Simulation summary

Q: What does HSE give for a defect pair of a Zr substitutional on Al and a Zn substitutional on Al (ZrAl–ZnAl) in α-alumina (space group R-3c) (charge +1, spin 1/2, about C1 symmetry, nucleus: Al with 6 O at 1.85 to 2.02 Å, 2.02 Å from the atom with the most spin)?
A: The ²⁷Al quadrupolar coupling constant is 4.04 MHz, the nuclear quadrupole coupling asymmetry η is 0.65, the N↑ − N↓ in the atom's Voronoi cell is -0.005 electrons, the l = 0 projected spin population in the atom's PAW sphere is -0.001 electrons, the atomic p spin population ρp (PAW sphere) is -0.002 electrons and the atomic d spin population ρd (PAW sphere) is -0.001 electrons.

Task: estimate the r²SCAN result for Hf interstitial in a-Hf41Si11N48 (relaxed from the largest voids, mean over sites) (remark: this method missed its lab check; a learned potential made the glass; some hops don't start from their lowest state; single hops understate the barrier to diffusion).
Answer: minimum migration energy for one hop 1.21 eV and transition-state solution energy for the easiest hop, relative to bulk hafnium 1.42 eV

Q: What does transition-state theory on r2SCAN+rVV10 give for a Sn adatom on Cu(110) (remark: this method missed its lab check on barriers; the prefactor is assumed, and may be tenfold off)?
A: The atomic exchange rate per path, adatom with surface atom, at 25 °C is 3.1e+06 s⁻¹, the atomic exchange rate per path, adatom with surface atom, at 100 °C is 4.4e+07 s⁻¹, the atomic exchange rate per path, adatom with surface atom, at 250 °C is 9.1e+08 s⁻¹ and the atomic exchange rate per path, adatom with surface atom, at 400 °C is 4.9e+09 s⁻¹.

Q: What does r²SCAN give for a defect pair of the Li interstitial and an Ag substitutional on Zn (Li_i–Ag_Zn) in wurtzite zinc oxide (space group P6_3mc) (in its lowest form at each charge) (remark: not checked against measurements)?
A: The V_rel (q = 0) is 11.7 Å³, the rate of change of formation energy with (001) in-plane biaxial tensile strain at charge 0 is -88 meV/%, the rate of change of the formation energy with uniaxial-stress tensile strain along [100], q = 0, lowest value over orientations is -32 meV/% and the dE_f/dε for uniaxial stress ∥ [100] (ε > 0 in tension, q = 0, max. over orientations) is -19 meV/%.

Q: What does RPBE on rescaled r2SCAN geometries give for a free-standing 1.61 nm thick (10-10) film of TaSi2 (space group P6222) (23 atomic layers, both faces Si-terminated and cut 0.66 Å above the next Si layer, 300 K, current along [0001]) (remark: not checked against measurements)?
A: The Sharvin conductance per unit width with EF shifted by -0.2 eV is 3.78 G₀/nm, the Sharvin conductance per unit width with EF shifted by -0.1 eV is 4.61 G₀/nm, the Sharvin conductance per unit width with EF shifted by +0.1 eV is 5.70 G₀/nm and the Sharvin conductance per unit width with EF shifted by +0.2 eV is 5.05 G₀/nm.

Q: What does rev-vdW-DF2 give for inward diffusion of N at the Sc-terminated ScSi(010) surface (axes c < a < b, the most weakly bound atom of an adsorbed layer of 5.2 N atoms/nm² (3 per cell), with the others left on the surface, from its most stable site up to 2.15 Å deep to that 2.15 to 4.3 Å deep) (remark: not checked against measurements; not the effective barrier, as the route passes a lower minimum that would trap the atom)?
A: The saddle-point energy relative to the initial site, ZPE not included is 0.60 eV.

Q: What does r²SCAN give for C on O's site next to Ta on Hf's site in monoclinic HfO2 (space group P21/c) (charge +3, on the O site with 3 Hf at 2.04 to 2.14 Å, atom: C with 2 O at 1.52 Å, 1 Ta at 2.03 Å and 2 Hf at 2.37 to 2.80 Å, part of the defect)?
A: The C Bader charge q (ground state) is 0.03 e.

Task: estimate the RPBE-D3//r2SCAN+rVV10 result for RuO4 adsorbed on bare β-Si3N4(0001) (coverage 0.67 per nm², intact) (remark: not checked against measurements; not fully relaxed; the surface is metastable, as it has a lower form).
Answer: Ead (negative values indicate attraction to the surface) -5.06 eV